Computed values

Mg6AgGa2 (#189); hybrid DFT (HSE06); volume: 20.0 Å³/atom
HfZr2N (#36); PET-OMat-S (machine-learned potential) (remark: without LO-TO splitting); highest zone-center phonon: 517 cm-1